revTPSS gives TiNbRuAl (F4̄3m, cubic) a mean density of states in a window of roughly ±0.2 eV centred on EF of 1.300 states/eV per atom and an average Fermi velocity of 2.478 10⁵ m/s. PET-OMat-S (machine-learned potential) gives Ga₂AsP (Cm, monoclinic) (+1% [001] uniaxial strain) an average volume per atom of 22.4 Å³/atom. PBEsol predicts that YScAlN₃ (P3m1, trigonal) has a bulk elastic modulus of 203 GPa. HSE06@PBE gives In3Ga5N8 (Pm) (+1% biaxial strain in the (001) plane) a calculated bandgap of 1.84 eV. CHGNet 0.3.0 (machine-learned potential) gives BaSrTi2O6 (Fm-3m) (-3% biaxial strain in the (111) plane) an average volume per atom of 12.2 Å³/atom. PBE predicts that RbSnBr3 (Pm-3m) (-1% biaxial strain in the (111) plane) has a mh* (harmonic average over directions) of 0.059 m0, a strain-induced change in total energy of 0.495 meV/atom and a half-trace of the in-plane stress tensor (compression negative) of -0.194 GPa. LDA gives Sb₃AsSe₃ (R3m, rhombohedral) (-1.2% [11̄00] uniaxial strain) a calculated smallest valence-to-conduction band gap at the same k-point of 1.072 eV. rev-vdW-DF2 predicts that ZrHfCl6 (P-31m) has a ρ_calc of 3.868 g cm⁻³, a mean nearest-neighbour distance of 2.518 Å, a length of lattice vector a of 6.318 Å, a lattice constant c of 5.991 Å and a ⟨d⟩ from the Hf site to its 6 NNs of 2.513 Å.